Within HSE03, an isolated sheet of NiMgClBr3 is found to have a net spin moment of 0.33 Bohr magnetons per atom.
Cr2TiMoN4 [P2/m, no. 10] was studied in DFT-r2SCAN (remark: doubtful), where its net spin moment equals 0.49 Bohr magnetons per atom.
Within DFT-PBE, Ba2Mn2Sb2O [P63/mmc] (-0.5% uniaxial strain along [0001]) is found to have a net spin moment of 1.39 Bohr magnetons per atom.
AlFeLa2O6 [P4/mmm, no. 123] was studied in DFT-PBEsol (remark: doubtful), where its net spin moment equals 0.23 Bohr magnetons per atom.